compound; space group; case; theory; remark; result
adsorbate-free Co (0001) facet; -; "Al atom (in AlCl2; bonded to 2 Cl, and to 3 Co of the surface) of the adsorbed product of the step AlCl3 → AlCl2* + Cl*, 1.19 nm⁻² coverage"; r2SCAN ΔSCF on r2SCAN+rVV10 geometries; "its lab check passed, but had no case like this; its calibration, in a metal, may not carry over; the product may have lower forms"; binding energy of the Al 2p3/2 photoemission line (zero at the Fermi level, calibrated using one measured line) 73.52 eV
α-cristobalite SiO2(101) with 4.9 single silanols per nm²; -; "C atom (in C8H19MoN2S; bonded to 3 H and C; one of 6 alike) of the adsorbed product of the step O-Mo(NtBu)2(NMe2)* + H2S → O-Mo(NtBu)2(SH)* + HNMe2 (earlier: Mo(NtBu)2(NMe2)2 binds at O-H and loses NMe2 as HNMe2), coverage 0.61 per nm²"; r2SCAN ΔSCF on r2SCAN+rVV10 geometries; "its lab check passed, but had no case like this; the product may have lower forms"; binding energy Eb of the carbon 1s level with respect to the vacuum level of the surface without adsorbates (calibrated to one measured line) 290.03 eV
bare Ru(0001); -; C atom (bonded to 2 H and 2 C, and to Ru of the surface) of intact adsorbed CpH, coverage 0.99 per nm²; PBEsol ΔSCF on r2SCAN+rVV10 geometries; not checked against measurements; core-level C 1s binding-energy shift (relative to C bonded to 2 H and 2 C in gaseous CpH, after adding the adsorbate-free surface's work function) -1.04 eV
amorphous gallium zinc oxide (Ga:Zn = 1:5 in atomic ratio) with interstitial hydrogen; -; structure 7, 150 atoms per cell; DD-PBE0 + transition-state theory with r2SCAN prefactors; "a learned potential made the glass; the activation energy is too high, to judge by measurements"; log10 of the defect diffusion coefficient in cm²/s at 200 °C, with the Fermi level at the CBM and trapping at charge -1 -15.5
amorphous In-Ga-Zn-O (In:Ga:Zn = 4:1:1); -; "In atom (with a share of the trapped electrons; neighbours O at 2.08, 2.15 and 2.16 Å; nearest metal Zn at 2.74 Å; 1.78 Å from the defect) at an O vacancy with one H 4.2 Å away (charge -1; as H on metal; the missing O was bonded to 1 In and 2 Ga; the metals nearest to the vacant site are Zn at 1.7 Å, In at 1.8 Å, In at 2.3 Å, In at 2.4 Å and Ga at 3.5 Å)"; HSE06 ΔSCF on r2SCAN geometries; "not checked against measurements; a learned potential made the glass; metals trap two of the electrons, and in HSE06 such forms are almost never as stable as charge +1; without the cell's charged background, about 0.2 eV higher per unit of positive charge"; EB(In 3d) − ⟨EB(In 3d, defect-free film)⟩ 0.07 eV
bare cubic TaN(100), distorted; -; Sn atom (bonded to 4 N, and to N of the surface) of intact adsorbed Sn(NMe2)4, coverage 0.65 per nm²; r2SCAN ΔSCF on r2SCAN+rVV10 geometries; "its lab check passed, but had no case like this; the thin slab distorts; the surface is metastable, as it has a lower form; the slab is probably too thin, so it may be 0.4 eV off; its calibration, in a metal, may not carry over; at best metastable, as a reacted form is lower"; binding energy of the Sn 3d5/2 photoemission line (zero at the Fermi level, calibrated using one measured line) 486.73 eV
amorphous In-Ga-Zn-O (In:Ga:Zn = 2:3:1); -; "Ga atom (bonded to 4 O; 2.73 Å from the defect) at interstitial H (charge -1; as H on metal; nearest metals In at 1.9 Å, In at 2.0 Å, Ga at 2.7 Å, In at 3.1 Å and Zn at 3.2 Å)"; DFT (r2SCAN); "such values missed their lab check; a learned potential made the glass; usually not the lowest form at this charge; includes a lasting rearrangement of the glass"; "⁷¹Ga quadrupole coupling constant (C_Q) 15.4 MHz; quadrupolar asymmetry parameter ηQ 0.54"
heavily scandium-doped GaN (P63mc, 6.25% of the gallium replaced, 2.7×10²¹ dopant atoms/cm³); -; neutral dopants in a periodic supercell, undoped r2SCAN lattice parameters, without SOC; HSE06 on r2SCAN geometries; this method missed its lab check; calculated bandgap shift upon doping, measured between the host-like band edges 0.198 eV
amorphous In-Ga-Zn-O (In:Ga:Zn = 3:1:2); -; "O atom (bonded to 1 In and 3 Zn; 3.10 Å from the defect) at an O vacancy with one H 2.8 Å away (charge -1; as H on metal; the missing O was bonded to 1 In, 1 Ga and 2 Zn; the metals nearest to the vacant site are Ga at 1.5 Å, In at 1.8 Å, Zn at 2.7 Å, Zn at 2.9 Å and Zn at 3.0 Å)"; LAK on r2SCAN geometries; "such values missed their lab check; a learned potential made the glass; it may ionize in a larger cell; metals trap two of the electrons, and in HSE06 such forms are almost never as stable as charge +1"; C_Q(¹⁷O) 4.45 MHz
amorphous In-Ga-Zn-O (In:Ga:Zn = 2:1:3); -; "O atom (bonded to 4 Zn; 2.88 Å from the defect) at an O vacancy holding one H (charge +1; as H on metal; the missing O was bonded to 1 In, 1 Ga and 2 Zn; nearest metals Zn at 1.8 Å, Zn at 1.9 Å, In at 2.2 Å, Ga at 2.3 Å and Zn at 3.4 Å)"; LAK on r2SCAN geometries; "such values missed their lab check; a learned potential made the glass"; C_Q(¹⁷O) -2.47 MHz
gas-phase reaction CoCp2 + Si(OH)4 → Co(OSi(OH)3)Cp + CpH; -; "second reactant: a molecular model of a silanol, in a model with no Si-H; surface modeled: silica"; PW6B95-D3(BJ)//ωB97X-D3(BJ); "not checked against measurements; the new group bends back onto the metal, which a surface may not allow"; ΔrH(298 K) 65.8 kJ/mol
Al(CH3CH(CH2)CH3)3 adsorbed on Al/Ni-terminated NiAl(110) precovered with 2.4 Me-amd per nm²; -; 1.64 nm² cell, Me-amd: N,N'-dimethylacetamidinate; optB88-vdW//rev-vdW-DF2; "the same calculation in rev-vdW-DF2 missed its lab check on clean surfaces; it may split as it lands"; ΔE_ads (negative for stable adsorption) -1.12 eV
cubic diamond (C); -; Li(C) center, charge -1, spin 1, about Cs symmetry, nucleus: C with 4 C at 1.53 to 1.55 Å, 2.38 Å from the atom with the most spin, mean of 4 alike; r2SCAN on HSE06 geometries; -; Voronoi spin population of the atom 0.036 electrons
adsorbate-free Al (111) facet; -; "surface Al atom (bonded to 5 Al, and to C and Zn of the adsorbate; 0.6 Å above the adsorbate-free surface's top heavy atom) beside the adsorbed product of the step ZnEt* → Zn* + Et* (earlier: ZnEt2 dissociates at its bond to Et), 0.91 nm⁻² coverage"; r2SCAN+rVV10; the product may have lower forms; "lower end of the Al–Al bond-length range 2.75 Å; longest Al–Al bond length 2.93 Å; surface–adsorbate Al–C bond length 2.01 Å; surface–adsorbate Al–Zn bond length 2.65 Å"
amorphous In-Ga oxide (In:Ga = 2:1); -; "O atom (neighbours Ga at 2.04 Å (which has 5 O), In at 2.07 Å (5 O), In at 2.24 Å (4 O), In at 2.27 Å (5 O); 2.57 Å from the defect) at an O vacancy holding one H (charge -1; as H on metal; the missing O was bonded to 4 In; nearest metals In at 2.1 Å, In at 2.2 Å, In at 2.3 Å, In at 2.4 Å and Ga at 2.7 Å)"; HSE06 ΔSCF on r2SCAN geometries; "not checked against measurements; a learned potential made the glass; it may ionize in a larger cell; metals trap two of the electrons, and in HSE06 such forms are almost never as stable as charge +1; without the cell's charged background, about 0.2 eV higher per unit of positive charge"; EB(O 1s) − ⟨EB(O 1s, defect-free film)⟩ -0.09 eV
splitting of surface-bound SiHCl2 into surface-bound SiCl2 and one hydrogen adatom on the molybdenum/silicon-terminated (110) face of tetragonal MoSi2; -; -; harmonic transition-state theory on rev-vdW-DF2; this method missed its lab check on barriers; base-10 logarithm of the per-site reverse rate constant in s⁻¹ at 300 °C and unit coverages 10.4
MoF5 on the Si-terminated (110) surface of Mo3Si precovered with 7.4 Cl/nm²; -; periodic surface cell of 1.35 square nanometres; RPBE//rev-vdW-DF2; "the same calculation in rev-vdW-DF2 missed its lab check on clean surfaces; the layer rearranges into a higher form than its reference, and a lower one may exist; it may split as it lands; an adsorbed state may be short-lived"; ΔΔE_ads vs. clean surface (positive = weaker binding) 2.61 eV
alpha-quartz GeO2; P3121, No. 152; (P(Ge)–Vac(Ge)) defect complex, charge state -1; DFT (r2SCAN); such values missed their lab check; "initial-state ΔBE(Ge 2p) vs. defect-free crystal (single atom at r = 3.2 Å from defect center) -0.23 eV; initial-state ΔBE(O 1s) vs. defect-free crystal (single atom at r = 3.4 Å from defect center) -0.64 eV; initial-state ΔBE(Ge 2p) vs. defect-free crystal (single atom at r = 3.5 Å from defect center) -0.82 eV; initial-state ΔBE(O 1s) vs. defect-free crystal (single atom at r = 3.6 Å from defect center) -0.54 eV; initial-state ΔBE(O 1s) vs. defect-free crystal (single atom at r = 3.8 Å from defect center) -0.20 eV; initial-state ΔBE(O 1s) vs. defect-free crystal (single atom at r = 3.9 Å from defect center) -0.46 eV"
gaseous InMe2(GeH3); -; name: (germyl)dimethylindium; G0W0@ωB97X-D3(BJ)//ωB97X-D3(BJ); not checked against measurements; "vertical ionization energy from occupied level 2 (counted from the HOMO, degenerate levels as one) 9.5 eV; vertical ionization energy from occupied level 3 (counted from the HOMO, degenerate levels as one) 11.8 eV; vertical ionization energy from occupied level 4 (counted from the HOMO, degenerate levels as one) 13.0 eV; vertical ionization energy from occupied level 5 (counted from the HOMO, degenerate levels as one) 13.8 eV; vertical ionization energy from occupied level 6 (counted from the HOMO, degenerate levels as one) 17.8 eV; vertical ionization energy from occupied level 7 (counted from the HOMO, degenerate levels as one) 21.6 eV"
β-Ga2O3; C2/m; N on O's site next to S on O's site, charge -1, on the O site with 4 Ga at 1.87 to 2.07 Å and the O site with 3 Ga at 1.84 to 1.94 Å, atom: Ga with 4 O at 1.96 to 2.08 Å, 1 N at 1.99 Å and 1 S at 2.31 Å, 2.0 Å from the defect; PBEsol ΔSCF on r2SCAN geometries; such values missed their lab check, which had only other elements; "Ga 2p core-level shift relative to the same site in the perfect crystal -0.78 eV; ΔEB(Ga 2p) relative to the perfect-crystal Ga site average -0.84 eV"
wurtzite AlN; P63mc, No. 186; (B(Al)–N(i)) defect complex, net charge +2, electron spin 1/2, roughly Cs local symmetry; r2SCAN on HSE06 geometries; -; "summed spin population Σρ(Al) 0.09 electrons; summed spin population Σρ(B) -0.01 electrons; summed spin population Σρ(N) 0.92 electrons"
bare W(110); -; "surface W atom (bonded to H and 10 W, and to N of the adsorbate; 0.1 Å above the adsorbate-free surface's top heavy atom) beside the adsorbed product of the step N2H4 → NHNH2* + H* (N2H4 dissociates at a bond to H), coverage 0.88 per nm²"; r2SCAN on r2SCAN+rVV10 geometries; the product may have lower forms; "ground-state q_Bader(W) 0.39 e; q_Bader(W) with the core hole (hole charge included) -0.18 e"
the third transition state in the aqueous cleavage of the Ti-O bond of Ti(OH)3-OSi(OH)3 (a cluster model of a silicate of Ti) by H2O2 (keeping its O-O bond); -; "3 further explicit waters, etchant at 1 mol/L, a path on which the metal first binds the new group; at this point: H transfer"; ωB97M-V/SMD//B3LYP-D4; -; "Ti-O Wiberg bond order (bond to the leaving group) 0.72; net atomic charge of the titanium centre from intrinsic atomic orbitals 1.47 e; leaving O atom charge (IAO) -0.95 e"
interstitial Rh in amorphous GeSe2; -; EF halfway between the valence and conduction band edges; HSE06 on r2SCAN geometries; "not checked against measurements; a learned potential made the glass; the guest binds to a flaw of the glass in some cells"; energetically favored charge state 1 e